First-principles data

Compound, System, Theory, Remark, Result
"In-Ga-Zn oxide (amorphous, 5:1:6 metal atomic ratio)", "mean spectrum of 56 random O atoms, defect-free, 1 eV broadening, energy axis calibrated against the measured ZnO peak", r²SCAN with a full core hole, such values missed their lab check; a learned potential made the glass, "E_onset (O K-edge, σ = 0.25 Mb) 531.65 eV; E_centroid (O K-edge XAS, 528–548 eV) 538.41 eV; position of the 1st of 2 absorption peaks at the O K edge 534.0 eV; photon energy of O K-edge absorption peak 2 of 2 537.5 eV"
amorphous In-Zn oxide (In:Zn = 5:1), "O atom (neighbours In at 2.06 Å (which has 6 O), In at 2.07 Å (5 O), In at 2.13 Å (5 O)), defect-free, quenched sample 6, 1 eV broadening, energy scale calibrated to ZnO's measured peak", r²SCAN with half a core hole, such values missed their lab check; a learned potential made the glass, "E_onset (O K-edge, σ = 0.25 Mb) 531.20 eV; E_centroid (O K-edge XAS, 528–548 eV) 538.38 eV; position of the 1st of 2 absorption peaks at the O K edge 533.8 eV; photon energy of O K-edge absorption peak 2 of 2 536.9 eV"
"In-Ga-Zn oxide (amorphous, 1:1:4 metal atomic ratio)", "O atom (neighbours Zn at 1.91 Å (which has 4 O), Zn at 2.00 Å (4 O), Zn at 2.11 Å (4 O), In at 2.16 Å (6 O)), non-defective cell, melt-quench realization 5, spectrum broadened by 1 eV, photon energies calibrated using the experimental ZnO peak", r²SCAN with half a core hole, such values missed their lab check; a learned potential made the glass, "E_onset (O K-edge, σ = 0.25 Mb) 532.26 eV; E_centroid (O K-edge XAS, 528–548 eV) 538.72 eV; position of the 1st of 2 absorption peaks at the O K edge 536.2 eV; photon energy of O K-edge absorption peak 2 of 2 541.5 eV"
amorphous oxide of In and Ga in the atomic ratio 1:1, "O atom (of a hydroxyl; neighbours Ga at 1.90 Å (which has 5 O), In at 2.08 Å (5 O); H at 0.966 Å; 0.97 Å from the defect) at interstitial H (charge +1; as a hydroxyl; nearest metals In at 2.5 Å, Ga at 2.5 Å, Ga at 2.7 Å, Ga at 3.1 Å and Ga at 3.1 Å), spectrum broadened by 1 eV, photon energies calibrated using the experimental ZnO peak", LAK with a full core hole on r²SCAN geometries, such values missed their lab check; a learned potential made the glass; includes a lasting rearrangement of the glass, "E_onset (O K-edge, σ = 0.25 Mb) 533.62 eV; E_centroid (O K-edge XAS, 528–548 eV) 539.46 eV; position of the 1st of 3 absorption peaks at the O K edge 536.2 eV; photon energy of O K-edge absorption peak 2 of 3 541.0 eV; O K-edge absorption peak energy (3rd of 3 peaks) 547.2 eV"
a-InGaZnO4 cooled at a rate of 3 × 10¹² K/s, "O atom (neighbours Zn at 1.96 Å (which has 4 O), Zn at 2.02 Å (4 O), Zn at 2.09 Å (4 O), In at 2.20 Å (6 O)), non-defective cell, melt-quench realization 7, spectrum broadened by 1 eV, photon energies calibrated using the experimental ZnO peak", r²SCAN with half a core hole, such values missed their lab check; a learned potential made the glass, "E_onset (O K-edge, σ = 0.25 Mb) 531.96 eV; E_centroid (O K-edge XAS, 528–548 eV) 538.43 eV; position of the 1st of 4 absorption peaks at the O K edge 534.3 eV; photon energy of O K-edge absorption peak 2 of 4 536.4 eV; O K-edge absorption peak energy (3rd of 4 peaks) 538.5 eV; O K-edge NEXAFS peak position (4th of 4) 542.4 eV"
"In-Ga-Zn oxide (amorphous, 2:3:1 metal atomic ratio)", "O atom (of a hydroxyl; neighbours Ga at 1.87 Å (which has 4 O), Ga at 2.26 Å (5 O), In at 2.32 Å (6 O); H at 0.993 Å; 0.99 Å from the defect) at interstitial H (charge +1; as a hydroxyl; nearest metals Zn at 2.3 Å, Zn at 2.4 Å, Ga at 2.4 Å, Ga at 2.5 Å and In at 3.0 Å), spectrum broadened by 1 eV, photon energies calibrated using the experimental ZnO peak", LAK with a full core hole on r²SCAN geometries, such values missed their lab check; a learned potential made the glass, "E_onset (O K-edge, σ = 0.25 Mb) 533.88 eV; E_centroid (O K-edge XAS, 528–548 eV) 539.87 eV; position of the 1st of 2 absorption peaks at the O K edge 535.3 eV; photon energy of O K-edge absorption peak 2 of 2 539.4 eV"
amorphous Ga-Zn oxide (Ga:Zn = 5:1), "O atom (neighbours Ga at 1.83 Å (which has 4 O), Ga at 1.84 Å (4 O), Zn at 2.00 Å (4 O)), defect-free, quenched sample 5, 1 eV broadening, energy scale calibrated to ZnO's measured peak", r²SCAN with half a core hole, such values missed their lab check; a learned potential made the glass, "E_onset (O K-edge, σ = 0.25 Mb) 532.94 eV; E_centroid (O K-edge XAS, 528–548 eV) 538.92 eV; position of the 1st of 3 absorption peaks at the O K edge 535.7 eV; photon energy of O K-edge absorption peak 2 of 3 537.3 eV; O K-edge absorption peak energy (3rd of 3 peaks) 539.0 eV"
amorphous In-Zn oxide (In:Zn = 1:2), "O atom (neighbours Zn at 2.01 Å (which has 4 O), Zn at 2.04 Å (5 O), In at 2.16 Å (6 O), In at 2.17 Å (5 O)), defect-free, quenched sample 6, 1 eV broadening, energy scale calibrated to ZnO's measured peak", r²SCAN with a full core hole, such values missed their lab check; a learned potential made the glass, "E_onset (O K-edge, σ = 0.25 Mb) 531.77 eV; E_centroid (O K-edge XAS, 528–548 eV) 538.42 eV; position of the 1st of 2 absorption peaks at the O K edge 533.7 eV; photon energy of O K-edge absorption peak 2 of 2 537.5 eV"
amorphous oxide of Ga and Zn in the atomic ratio 1:1, "O atom (neighbours Ga at 1.85 Å (which has 4 O), Ga at 1.89 Å (4 O), Ga at 1.98 Å (3 O); 3.07 Å from the defect) at an O vacancy (charge 0; the missing O was bonded to 1 Ga and 3 Zn; nearest metals Zn at 1.6 Å, Ga at 1.6 Å, Zn at 1.8 Å, Ga at 3.0 Å and Zn at 3.0 Å), spectrum broadened by 1 eV, photon energies calibrated using the experimental ZnO peak", r²SCAN with half a core hole, such values missed their lab check; a learned potential made the glass, "E_onset (O K-edge, σ = 0.25 Mb) 532.60 eV; E_centroid (O K-edge XAS, 528–548 eV) 539.10 eV; photon energy at the only peak of the oxygen K-edge X-ray absorption spectrum 537.9 eV"
amorphous oxide of Ga and Zn in the atomic ratio 1:5, "O atom (neighbours Zn at 1.80 Å (which has 3 O), Ga at 1.91 Å (4 O), Zn at 2.08 Å (4 O); 2.21 Å from the defect) at an O vacancy (charge +2; the missing O was bonded to 1 Ga and 3 Zn; nearest metals Ga at 2.0 Å, Zn at 2.1 Å, Zn at 2.6 Å, Zn at 2.7 Å and Ga at 3.2 Å), spectrum broadened by 1 eV, photon energies calibrated using the experimental ZnO peak", LAK with a full core hole on r²SCAN geometries, such values missed their lab check; a learned potential made the glass, "E_onset (O K-edge, σ = 0.25 Mb) 531.26 eV; E_centroid (O K-edge XAS, 528–548 eV) 538.76 eV; position of the 1st of 4 absorption peaks at the O K edge 532.7 eV; photon energy of O K-edge absorption peak 2 of 4 535.4 eV; O K-edge absorption peak energy (3rd of 4 peaks) 543.5 eV; O K-edge NEXAFS peak position (4th of 4) 546.9 eV"
amorphous oxide of In and Zn in the atomic ratio 1:5, "O atom (neighbours Zn at 1.89 Å (which has 4 O), Zn at 1.97 Å (4 O), Zn at 1.98 Å (4 O), Zn at 2.05 Å (4 O)), non-defective cell, melt-quench realization 5, spectrum broadened by 1 eV, photon energies calibrated using the experimental ZnO peak", LAK with a full core hole on r²SCAN geometries, such values missed their lab check; a learned potential made the glass, "E_onset (O K-edge, σ = 0.25 Mb) 532.14 eV; E_centroid (O K-edge XAS, 528–548 eV) 538.50 eV; position of the 1st of 2 absorption peaks at the O K edge 534.6 eV; photon energy of O K-edge absorption peak 2 of 2 542.3 eV"
amorphous oxide of In and Ga in the atomic ratio 1:5, "O atom (neighbours Ga at 1.84 Å (which has 4 O), In at 2.13 Å (5 O), In at 2.18 Å (6 O); 2.51 Å from the defect) at an O vacancy (charge 0; the missing O was bonded to 1 In and 2 Ga; nearest metals Ga at 1.5 Å, Ga at 1.7 Å, In at 2.2 Å, Ga at 3.5 Å and Ga at 3.6 Å), spectrum broadened by 1 eV, photon energies calibrated using the experimental ZnO peak", r²SCAN with half a core hole, such values missed their lab check; a learned potential made the glass, "E_onset (O K-edge, σ = 0.25 Mb) 531.60 eV; E_centroid (O K-edge XAS, 528–548 eV) 538.37 eV; position of the 1st of 3 absorption peaks at the O K edge 533.7 eV; photon energy of O K-edge absorption peak 2 of 3 535.7 eV; O K-edge absorption peak energy (3rd of 3 peaks) 539.7 eV"
amorphous In-Ga-Zn oxide (In:Ga:Zn = 3:2:1), "O atom (neighbours Ga at 1.79 Å (which has 4 O), Zn at 2.01 Å (5 O), In at 2.06 Å (5 O)), defect-free, quenched sample 6, 1 eV broadening, energy scale calibrated to ZnO's measured peak", r²SCAN with half a core hole, such values missed their lab check; a learned potential made the glass, "E_onset (O K-edge, σ = 0.25 Mb) 531.94 eV; E_centroid (O K-edge XAS, 528–548 eV) 538.94 eV; position of the 1st of 3 absorption peaks at the O K edge 534.4 eV; photon energy of O K-edge absorption peak 2 of 3 537.2 eV; O K-edge absorption peak energy (3rd of 3 peaks) 545.6 eV"
"In-Ga-Zn oxide (amorphous, 3:1:1 metal atomic ratio)", "O atom (neighbours Ga at 1.82 Å (which has 4 O), In at 2.09 Å (6 O), In at 2.09 Å (5 O)), non-defective cell, melt-quench realization 7, spectrum broadened by 1 eV, photon energies calibrated using the experimental ZnO peak", r²SCAN with a full core hole, such values missed their lab check; a learned potential made the glass, "E_onset (O K-edge, σ = 0.25 Mb) 532.06 eV; E_centroid (O K-edge XAS, 528–548 eV) 538.53 eV; position of the 1st of 2 absorption peaks at the O K edge 533.8 eV; photon energy of O K-edge absorption peak 2 of 2 538.6 eV"
"In-Ga-Zn oxide (amorphous, 2:1:3 metal atomic ratio)", "O atom (neighbours Ga at 1.86 Å (which has 4 O), Ga at 1.96 Å (5 O), In at 2.24 Å (6 O), Ga at 2.33 Å (5 O)), non-defective cell, melt-quench realization 1, spectrum broadened by 1 eV, photon energies calibrated using the experimental ZnO peak", r²SCAN with a full core hole, such values missed their lab check; a learned potential made the glass, "E_onset (O K-edge, σ = 0.25 Mb) 532.52 eV; E_centroid (O K-edge XAS, 528–548 eV) 538.44 eV; position of the 1st of 2 absorption peaks at the O K edge 534.4 eV; photon energy of O K-edge absorption peak 2 of 2 540.4 eV"
amorphous oxide of In and Zn in the atomic ratio 2:1, "O atom (neighbours Zn at 2.10 Å (which has 4 O), In at 2.13 Å (5 O), In at 2.15 Å (6 O), In at 2.21 Å (6 O)), non-defective cell, melt-quench realization 2, spectrum broadened by 1 eV, photon energies calibrated using the experimental ZnO peak", LAK with a full core hole on r²SCAN geometries, such values missed their lab check; a learned potential made the glass, "E_onset (O K-edge, σ = 0.25 Mb) 531.46 eV; E_centroid (O K-edge XAS, 528–548 eV) 538.31 eV; position of the 1st of 4 absorption peaks at the O K edge 533.5 eV; photon energy of O K-edge absorption peak 2 of 4 538.2 eV; O K-edge absorption peak energy (3rd of 4 peaks) 540.5 eV; O K-edge NEXAFS peak position (4th of 4) 545.9 eV"
"In-Ga-Zn oxide (amorphous, 1:1:2 metal atomic ratio)", "O atom (of a hydroxyl; neighbours Zn at 1.99 Å (which has 4 O), In at 2.27 Å (6 O), In at 2.36 Å (6 O); H at 0.967 Å; 0.97 Å from the defect) at interstitial H (charge +1; as a hydroxyl; nearest metals Zn at 2.4 Å, In at 2.6 Å, In at 2.7 Å, Zn at 2.9 Å and Zn at 3.0 Å), spectrum broadened by 1 eV, photon energies calibrated using the experimental ZnO peak", r²SCAN with a full core hole, such values missed their lab check; a learned potential made the glass, "E_onset (O K-edge, σ = 0.25 Mb) 533.15 eV; E_centroid (O K-edge XAS, 528–548 eV) 539.26 eV; position of the 1st of 3 absorption peaks at the O K edge 534.6 eV; photon energy of O K-edge absorption peak 2 of 3 539.6 eV; O K-edge absorption peak energy (3rd of 3 peaks) 542.2 eV"
amorphous In-Ga-Zn oxide (In:Ga:Zn = 2:2:1), "random O atom, defect-free", r²SCAN with half a core hole, such values missed their lab check; a learned potential made the glass, "photon energy at which the O K-edge absorption cross-section rises to 0.25 Mb (mean of 64 sites, 1 eV broadening, calibrated on the experimental ZnO peak) 531.93 eV; lower end of the range of oxygen K-edge onsets across 64 sites (defined at 0.25 Mb, 1 eV spectral broadening, energy axis calibrated with the measured ZnO peak) 530.79 eV; onset energy E_onset of the O K absorption edge at 0.25 Mb (largest of 64 site values, 1 eV broadening, calibrated against the measured ZnO peak) 533.44 eV; spread (1 s.d.) of the X-ray absorption onset at the oxygen K edge among 64 sites 0.50 eV; photon energy at which the O K-edge cross-section first reaches 0.25 Mb, averaged over the 11 sites bonded to 2 In and 1 Ga (1 eV broadening, calibrated to the measured ZnO peak) 531.60 eV; O K-edge onset for O bonded to 2 In + 1 Ga + 1 Zn (σ = 0.25 Mb, 1 eV broadening, calibrated to expt. ZnO peak, avg. of 5 sites) 532.13 eV"
amorphous oxide of In and Ga in the atomic ratio 1:2, "O atom (neighbours Ga at 1.82 Å (which has 5 O), In at 2.10 Å (5 O), In at 2.21 Å (5 O)), non-defective cell, melt-quench realization 8, spectrum broadened by 1 eV, photon energies calibrated using the experimental ZnO peak", r²SCAN with half a core hole, such values missed their lab check; a learned potential made the glass, "E_onset (O K-edge, σ = 0.25 Mb) 532.13 eV; E_centroid (O K-edge XAS, 528–548 eV) 538.49 eV; position of the 1st of 4 absorption peaks at the O K edge 533.9 eV; photon energy of O K-edge absorption peak 2 of 4 536.2 eV; O K-edge absorption peak energy (3rd of 4 peaks) 538.4 eV; O K-edge NEXAFS peak position (4th of 4) 545.4 eV"
amorphous In-Zn oxide (In:Zn = 1:3), "O atom (of a hydroxyl; neighbours Zn at 1.94 Å (which has 4 O), In at 2.06 Å (6 O); H at 0.999 Å; 1.0 Å from the defect) at interstitial H (charge +1; as a hydroxyl; nearest metals Zn at 2.3 Å, Zn at 2.5 Å, In at 2.6 Å, In at 2.9 Å and Zn at 2.9 Å), 1 eV broadening, energy scale calibrated to ZnO's measured peak", r²SCAN with a full core hole, such values missed their lab check; a learned potential made the glass; includes a lasting rearrangement of the glass, "E_onset (O K-edge, σ = 0.25 Mb) 533.15 eV; E_centroid (O K-edge XAS, 528–548 eV) 539.62 eV; photon energy at the only peak of the oxygen K-edge X-ray absorption spectrum 538.9 eV"
amorphous In-Ga oxide (In:Ga = 2:1), "O atom (neighbours In at 2.07 Å (which has 5 O), In at 2.08 Å (5 O), In at 2.11 Å (6 O)), defect-free, quenched sample 6, 1 eV broadening, energy scale calibrated to ZnO's measured peak", r²SCAN with a full core hole, such values missed their lab check; a learned potential made the glass, "E_onset (O K-edge, σ = 0.25 Mb) 531.33 eV; E_centroid (O K-edge XAS, 528–548 eV) 538.49 eV; position of the 1st of 5 absorption peaks at the O K edge 533.0 eV; photon energy of O K-edge absorption peak 2 of 5 535.0 eV; O K-edge absorption peak energy (3rd of 5 peaks) 538.4 eV; O K-edge NEXAFS peak position (4th of 5) 544.4 eV"
a-Ga2O3, O atom (of those within 4 Å) whose 1s level changes most at an O vacancy (charge 0), r²SCAN with a full core hole, such values missed their lab check; a learned potential made the glass; some sites include a lasting rearrangement of the glass, "photon energy at which the O K-edge absorption cross-section rises to 0.25 Mb (mean of 33 sites, 1 eV broadening, calibrated on the experimental ZnO peak) 532.54 eV; lower end of the range of oxygen K-edge onsets across 33 sites (defined at 0.25 Mb, 1 eV spectral broadening, energy axis calibrated with the measured ZnO peak) 531.52 eV; onset energy E_onset of the O K absorption edge at 0.25 Mb (largest of 33 site values, 1 eV broadening, calibrated against the measured ZnO peak) 533.29 eV; spread (1 s.d.) of the X-ray absorption onset at the oxygen K edge among 33 sites 0.44 eV; mean O K-edge absorption onset over the 28 sites bonded to 3 Ga (cross-section threshold 0.25 Mb, 1 eV broadening, calibrated to the measured ZnO peak) 532.60 eV"
"In-Ga-Zn oxide (amorphous, 4:2:3 metal atomic ratio)", "O atom (neighbours Ga at 1.92 Å (which has 4 O), Zn at 1.94 Å (4 O), Ga at 1.98 Å (5 O), In at 2.63 Å (5 O); 3.35 Å from the defect) at an O vacancy (charge 0; the missing O was bonded to 2 In and 1 Ga; nearest metals Ga at 1.4 Å, In at 1.8 Å, In at 2.3 Å, Zn at 2.7 Å and Zn at 3.4 Å), spectrum broadened by 1 eV, photon energies calibrated using the experimental ZnO peak", r²SCAN with a full core hole, such values missed their lab check; a learned potential made the glass, "E_onset (O K-edge, σ = 0.25 Mb) 532.30 eV; E_centroid (O K-edge XAS, 528–548 eV) 538.58 eV; position of the 1st of 2 absorption peaks at the O K edge 534.8 eV; photon energy of O K-edge absorption peak 2 of 2 538.3 eV"
amorphous Ga-Zn oxide (Ga:Zn = 1:2), hydroxyl's O at interstitial H (charge +1), r²SCAN with a full core hole, such values missed their lab check; a learned potential made the glass; most sites include a lasting rearrangement of the glass, "photon energy at which the O K-edge absorption cross-section rises to 0.25 Mb (mean of 27 sites, 1 eV broadening, calibrated on the experimental ZnO peak) 533.77 eV; lower end of the range of oxygen K-edge onsets across 27 sites (defined at 0.25 Mb, 1 eV spectral broadening, energy axis calibrated with the measured ZnO peak) 533.27 eV; onset energy E_onset of the O K absorption edge at 0.25 Mb (largest of 27 site values, 1 eV broadening, calibrated against the measured ZnO peak) 534.28 eV; spread (1 s.d.) of the X-ray absorption onset at the oxygen K edge among 27 sites 0.31 eV; photon energy at which the O K-edge cross-section first reaches 0.25 Mb, averaged over the 7 sites bonded to 1 Ga and 1 Zn (1 eV broadening, calibrated to the measured ZnO peak) 533.75 eV; photon energy at which the O K-edge cross-section first reaches 0.25 Mb, averaged over the 6 sites bonded to 1 Ga and 2 Zn (1 eV broadening, calibrated to the measured ZnO peak) 533.91 eV"
a-In2O3, "mean spectrum of 8 random O atoms, non-defective cell, melt-quench realization 6, spectrum broadened by 1 eV, photon energies calibrated using the experimental ZnO peak", LAK with a full core hole on r²SCAN geometries, such values missed their lab check; a learned potential made the glass, "E_onset (O K-edge, σ = 0.25 Mb) 531.71 eV; E_centroid (O K-edge XAS, 528–548 eV) 538.32 eV; position of the 1st of 2 absorption peaks at the O K edge 533.5 eV; photon energy of O K-edge absorption peak 2 of 2 539.2 eV"
"In-Ga-Zn oxide (amorphous, 4:1:1 metal atomic ratio)", "O atom (neighbours In at 2.17 Å (which has 6 O), In at 2.19 Å (6 O), In at 2.35 Å (6 O), In at 2.40 Å (5 O); 3.86 Å from the defect) at an O vacancy (charge 0; the missing O was bonded to 4 In; nearest metals In at 1.8 Å, In at 2.0 Å, In at 2.4 Å, In at 2.7 Å and In at 3.6 Å), spectrum broadened by 1 eV, photon energies calibrated using the experimental ZnO peak", r²SCAN with a full core hole, such values missed their lab check; a learned potential made the glass; it may ionize in a larger cell, "E_onset (O K-edge, σ = 0.25 Mb) 531.23 eV; E_centroid (O K-edge XAS, 528–548 eV) 537.50 eV; position of the 1st of 2 absorption peaks at the O K edge 533.2 eV; photon energy of O K-edge absorption peak 2 of 2 536.9 eV"
"In-Ga-Zn oxide (amorphous, 1:4:1 metal atomic ratio)", "O atom (neighbours Ga at 1.79 Å (which has 4 O), Ga at 1.84 Å (4 O), Ga at 1.93 Å (5 O); 2.23 Å from the defect) at an O vacancy (charge +2; the missing O was bonded to 3 Ga; nearest metals Ga at 2.4 Å, Ga at 2.7 Å, Ga at 2.9 Å, Ga at 3.3 Å and Ga at 3.5 Å), spectrum broadened by 1 eV, photon energies calibrated using the experimental ZnO peak", LAK with a full core hole on r²SCAN geometries, such values missed their lab check; a learned potential made the glass, "E_onset (O K-edge, σ = 0.25 Mb) 533.08 eV; E_centroid (O K-edge XAS, 528–548 eV) 538.94 eV; position of the 1st of 3 absorption peaks at the O K edge 534.8 eV; photon energy of O K-edge absorption peak 2 of 3 536.4 eV; O K-edge absorption peak energy (3rd of 3 peaks) 541.3 eV"
"In-Ga-Zn oxide (amorphous, 1:3:2 metal atomic ratio)", "O atom (neighbours Zn at 1.94 Å (which has 4 O), Zn at 2.01 Å (4 O), Zn at 2.06 Å (4 O), In at 2.17 Å (6 O)), non-defective cell, melt-quench realization 8, spectrum broadened by 1 eV, photon energies calibrated using the experimental ZnO peak", LAK with a full core hole on r²SCAN geometries, such values missed their lab check; a learned potential made the glass, "E_onset (O K-edge, σ = 0.25 Mb) 532.03 eV; E_centroid (O K-edge XAS, 528–548 eV) 538.34 eV; position of the 1st of 2 absorption peaks at the O K edge 533.7 eV; photon energy of O K-edge absorption peak 2 of 2 538.1 eV"
amorphous oxide of In and Ga in the atomic ratio 3:1, "O atom (neighbours Ga at 1.90 Å (which has 4 O), In at 2.08 Å (7 O), In at 2.16 Å (6 O), In at 2.39 Å (6 O)), non-defective cell, melt-quench realization 8, spectrum broadened by 1 eV, photon energies calibrated using the experimental ZnO peak", LAK with a full core hole on r²SCAN geometries, such values missed their lab check; a learned potential made the glass, "E_onset (O K-edge, σ = 0.25 Mb) 532.46 eV; E_centroid (O K-edge XAS, 528–548 eV) 538.25 eV; position of the 1st of 2 absorption peaks at the O K edge 534.4 eV; photon energy of O K-edge absorption peak 2 of 2 537.1 eV"
amorphous oxide of Ga and Zn in the atomic ratio 2:1, "O atom (neighbours Ga at 1.85 Å (which has 4 O), Ga at 1.86 Å (4 O), Ga at 1.98 Å (4 O)), non-defective cell, melt-quench realization 7, spectrum broadened by 1 eV, photon energies calibrated using the experimental ZnO peak", r²SCAN with a full core hole, such values missed their lab check; a learned potential made the glass, "E_onset (O K-edge, σ = 0.25 Mb) 532.91 eV; E_centroid (O K-edge XAS, 528–548 eV) 538.73 eV; position of the 1st of 3 absorption peaks at the O K edge 534.8 eV; photon energy of O K-edge absorption peak 2 of 3 538.6 eV; O K-edge absorption peak energy (3rd of 3 peaks) 545.0 eV"
"In-Ga-Zn oxide (amorphous, 1:2:1 metal atomic ratio)", "O atom (neighbours Ga at 1.84 Å (which has 4 O), In at 2.02 Å (4 O), In at 2.32 Å (6 O)), non-defective cell, melt-quench realization 6, spectrum broadened by 1 eV, photon energies calibrated using the experimental ZnO peak", r²SCAN with half a core hole, such values missed their lab check; a learned potential made the glass, "E_onset (O K-edge, σ = 0.25 Mb) 531.57 eV; E_centroid (O K-edge XAS, 528–548 eV) 538.70 eV; position of the 1st of 5 absorption peaks at the O K edge 533.2 eV; photon energy of O K-edge absorption peak 2 of 5 535.2 eV; O K-edge absorption peak energy (3rd of 5 peaks) 537.5 eV; O K-edge NEXAFS peak position (4th of 5) 541.0 eV"
"In-Ga-Zn oxide (amorphous, 3:1:2 metal atomic ratio)", "O atom (neighbours Zn at 1.90 Å (which has 4 O), In at 2.05 Å (5 O), In at 2.08 Å (6 O)), non-defective cell, melt-quench realization 7, spectrum broadened by 1 eV, photon energies calibrated using the experimental ZnO peak", r²SCAN with a full core hole, such values missed their lab check; a learned potential made the glass, "E_onset (O K-edge, σ = 0.25 Mb) 531.13 eV; E_centroid (O K-edge XAS, 528–548 eV) 538.33 eV; position of the 1st of 3 absorption peaks at the O K edge 535.3 eV; photon energy of O K-edge absorption peak 2 of 3 537.1 eV; O K-edge absorption peak energy (3rd of 3 peaks) 543.6 eV"